Simulation summary

Task: estimate the DFT (PBEsol) result for the (010) surface of LiAg3Pd2H4 in Amm2 (9.2 Å film).
Answer: density of states within about 0.2 eV of the Fermi level 0.125 states/eV per atom

Q: What does DFT (PBEsol) give for fluorite-type PtAl$_{2}$ in Fm$\bar{3}$m, #225?
A: The density of states within about 0.2 eV of the Fermi level is 0.393 states/eV per atom and the mean Fermi velocity is 9.949 10⁵ m/s.

Q: What does DFT (PBE) give for ScCoSi(010) surface in Pnma, #62 (4.0 Å thick)?
A: The density of states within about 0.2 eV of the Fermi level is 0.897 states/eV per atom.

Q: What does DFT-LDA give for ordered PtGe$_{0.5}$Si$_{0.5}$(100) surface in Pmn2$_{1}$, #31 (7.2 Å thick)?
A: The density of states within about 0.2 eV of the Fermi level is 0.405 states/eV per atom.

Q: What does DFT (PBE) give for NbWSi$_{4}$(010) surface in P2$_{1}$/m, #11 (6.9 Å thick)?
A: The density of states within about 0.2 eV of the Fermi level is 0.664 states/eV per atom.

Q: What does DFT (PBE) give for PdNiZn$_{2}$(110) surface in Pmmm, #47 (8.6 Å thick)?
A: The density of states within about 0.2 eV of the Fermi level is 0.382 states/eV per atom.

Q: What does WC give for PtBi$_{2}$ in I4/mmm, #139?
A: The density of states within about 0.2 eV of the Fermi level is 0.441 states/eV per atom and the mean Fermi velocity is 7.658 10⁵ m/s.

Q: What does DFT (r2SCAN) give for HfTiGeSi$_{3}$ in C2, #5?
A: The density of states within about 0.2 eV of the Fermi level is 0.323 states/eV per atom.

Task: estimate the DFT (r2SCAN) result for TiTaRe$_{2}$(110) surface in Fm$\bar{3}$m, #225 (8.9 Å thick).
Answer: density of states within about 0.2 eV of the Fermi level 0.760 states/eV per atom

Task: estimate the DFT (PBEsol) result for AuCuSn$_{2}$ in P$\bar{6}$m2, #187.
Answer: density of states within about 0.2 eV of the Fermi level 0.345 states/eV per atom

Task: estimate the DFT (PBEsol) result for TaVC(11$\bar{2}$0) surface in P3m1, #156 (6.0 Å thick).
Answer: density of states within about 0.2 eV of the Fermi level 0.993 states/eV per atom

Q: What does DFT-LDA give for a nanosheet of 1T-NbSe$_{2}$ (2-layer-thick film)?
A: The density of states within about 0.2 eV of the Fermi level is 0.568 states/eV per atom.